Computed values

We ran DFT-PBEsol on BaCaF4 (R-3m) (-0.75% biaxial strain in the (11-20) plane) and found that its theoretical band gap is 6.45 eV.
When Mg2Zn2S3Te (P3m1) is calculated with DFT-PBE, the mean electron effective mass is 0.18 m_e.